First-principles data

B3LYP-D4/C-PCM predicts that the first intermediate in the aqueous cleavage of the Sn-O bond of Sn(OH)3-OZn(OH)(H2O)2 (a cluster model of an oxide of In, Ga, Zn or Sn, such as IGZO or ITO) by oxalic acid (3 further explicit waters, etchant at 1 mol/L, a path on which the metal first binds the new group; at this point: with the bond whole and a new group other than water on the metal) has a Sn-O distance (bond to the leaving group) of 2.058 Å.

B3LYP-D4/C-PCM gives the first transition state in the aqueous cleavage of the Sn-O bond of Sn(OH)-OSnOH (a cluster model of SnO) by H2O2 (keeping its O-O bond) (3 further explicit waters, etchant at 1 mol/L, a path on which the metal first binds the new group; at this point: Sn-O forms, Sn-O breaks and H transfer) a Sn-O distance (bond to the leaving group) of 2.208 Å, a magnitude of the imaginary frequency of 635 cm-1, a Sn-O distance (forming bond) of 2.478 Å and an angle between the forming bond and the bond to the leaving group of 78 degrees.